GFN1-xTB (tight binding) gives NbTi₃O₈ in P2/m (under +3% shear between [010] and [001]) (remark: doubtful: the cells may differ in a second way, such as a distortion that only some of them made, so their differences needn't come from the stated change) a density of states N(E) averaged over approximately E_F ± 0.4 eV of 0.328 states/eV per atom, a strain energy per atom of -0.326 meV/atom and a shearing stress (τ) of 1.916 GPa.
DFT-r2SCAN gives Li2PbSi in P63/mmc a cell volume per atom of 22.3 Å3/atom.
PET-OMAD-S (machine-learned potential) predicts that ZrTi in P3̄m1 has a formation energy from the elements of 0.05 eV atom⁻¹.
DFT-PBEsol gives Li₂CdSiSe₄ in I4̄ (biaxially strained by -1.2% in the (001) plane) a strain energy per atom of 0.761 meV/atom and an average in-plane stress (tensile positive) of -0.402 GPa.
HSE06@PBE gives CaCO3 in Pnma (+2.4% biaxial strain in the (001) plane) a theoretical band-gap energy of 7.09 eV.
DFT-HSE06 gives ScBiAl₂O₆ in R3 (biaxially strained by +2% in the (0001) plane) a theoretical direct gap E_g,dir of 4.178 eV.
DFT-PBEsol predicts that BaPbZrNbO₆ in F4̄3m has a formation energy from the elements of -2.71 eV atom⁻¹.
SCAN predicts that a 2D form of ZnCl₂ (zinc chloride) has an IP of 8.17 eV.
DFT (LDA) predicts that SrAl₂HfO₆ in R32 has a theoretical band-gap energy of 3.75 eV.
revPBE gives TaW₂N₃ in Amm2 a theoretical band-gap energy of 0.00 eV.
DFT-PBEsol gives Cd₈S₃Te₅ in P3m1 a cell volume per atom of 30.5 Å3/atom.
DFT-r2SCAN gives CuBiOTe in P4/nmm (biaxially strained by +2% in the (100) plane) a cell volume per atom of 20.1 Å3/atom.
Experiment gives unstrained Sr2MnO4 (β, K2NiF4 type, I4/mmm) a = 3.787, c = 12.496 Å. DFT-r2SCAN gives Sr2MnO4 in I4/mmm (-1% uniaxial strain along [110]) a lattice parameter along the a axis of 3.772 Å, a c lattice constant of 12.55 Å, a mass density of 5.473 g/cc, a mean distance to the closest neighbouring atom of 2.083 Å, a shortest O–X distance (X in the first shell) of 1.886 Å and a distance from O to its farthest first-shell neighbor of 1.947 Å.
LDA (VWN) gives CrPtS₄ in P2/m a density of states N(E) averaged over approximately E_F ± 0.2 eV of 0.441 states/eV per atom, a spin polarization near the Fermi level of 46.40 % and a maximum local spin moment of 2.349 μ_B.
DFT-PBEsol predicts that LaLuAl₂O₆ in P4/mmm has a formation energy from the elements of -3.33 eV atom⁻¹.
MACE-MPA-0 (machine-learned potential) gives ScInGa₂O₆ in R3 (ordered R3 structure with 46% unlike-atom pairs) a formation energy from the elements of -2.29 eV atom⁻¹.